r²SCAN+rVV10 gives RbNpBr6 (space group No. 12) a sizes of spin moments (with spin-orbit coupling, Np) of 2.18 μB.
r²SCAN+rVV10 gives GdBiCuO4 (space group No. 107) a sizes of spin moments (with spin-orbit coupling, Gd) of 6.85 μB and a sizes of spin moments (with spin-orbit coupling, Cu) of 0.48 μB.
r2SCAN predicts that SrCeI4 (space group C2/c) has a sizes of spin moments (with spin-orbit coupling, Ce) of 1.41 μB.
r²SCAN+rVV10 gives USeCl (space group No. 2) a sizes of spin moments (with spin-orbit coupling, U) of 2.58 μB and a net spin moment (with spin-orbit coupling) of 2.89 μB per formula unit.